DFT results

Task: estimate the r2SCAN+rVV10 result for the (110) surface of RuIr2NiAl4 (space group P4mm) (10.5 Å film).
Answer: E_vac − EF 5.02 eV